Simulation summary

Compound  Space group  Case  Functional  Remark  Result
otherwise H-terminated Si(001)-(2×1)  -  reaction SiHCl3(g) → SiCl3* + H* (dissociative adsorption) at the two atoms of one dimer (bare Ge and bare Ge), cell cross-section 2.36 nm² parallel to the surface  r2SCAN+rVV10  this method missed its lab check on barriers  barrier height referenced to the adsorbed state 0.51 eV; ETS relative to separated reactants 0.16 eV; Ea,rev 2.16 eV; overall barrier height, largest energy difference between any state and a later, higher one 0.51 eV
anosovite-type tritantalum pentanitride  -  Co interstitial defect (Co_{i})  r2SCAN meta-GGA  a lower state may be missing  on-site magnetic moment of Co in the 0 charge state, integrated over the PAW sphere 1.26 μ_B
reaction chain-C6* → 2 CCC* on Ni-terminated δ-Ni2Si(100) (axes b < a < c)  -  chain-C6: a chain of bare carbon atoms  optB88-vdW//rev-vdW-DF2  not checked against measurements  ΔEr (each adsorbed species calculated separately) 1.31 eV
t-HfO2:Sr (P42/nmc) with 6.25% Sr on the cation sublattice and 3.12% charge-compensating V_O on the O sublattice  -  lattice-matched to the polar phase's (001) plane under 0% biaxial strain, own minimum-energy orientation, cation disorder from a single Hf30Sr2O62 SQS  r2SCAN+rVV10  the tetragonal cell is distorted, and is tetragonal only on average  cell volume normalized per cation site 33.63 Å3; mean in-plane stress (tensile positive) 0.3 GPa
the gas-phase dissociative electron attachment e⁻ + AlHF2 → AlHF + F⁻  -  -  B2GP-PLYP-D3(BJ)//ωB97X-D3(BJ)  not checked against measurements  Eth (thermochemical, 0 K) 3.38 eV
α-cristobalite SiO2(101) with 4.9 single silanols per nm²  -  recoil ejection of O from the surface, O knocked outward at 0° to the surface normal, starting 1.50 Å below the highest atom, 2 O-Si bonds to the substrate, 1.63 nm² supercell at 0 K  r2SCAN molecular dynamics  not checked against measurements  energy threshold for recoil-induced ejection (E_thr) 11.9 eV; recoil threshold in units of the frozen-atom removal energy 1.24
β-divanadium hydride  C2/m  -  r2SCAN+rVV10//rev-vdW-DF2  not checked against measurements  harmonic formation enthalpy at 298 K relative to solid V and gaseous H2 at 1 bar -0.191 eV per atom
gas-phase reaction AlMe2(SiMe3) → AlMe2 + SiMe3  -  -  ωB97M(2)//PBE0-D3(BJ)  not checked against measurements  bond dissociation energy at 298 K (as an enthalpy) 287.1 kJ mol⁻¹